{"compound": "Hf6W6Bi3Sb", "space_group": "R3", "method": "AM05", "remark": "doubtful: it includes the strain energy of another functional's geometry", "mixing energy relative to Hf₃W₃Sb₂ and Hf₃W₃Bi₂ in the R32 structure [meV per atom]": 0.126}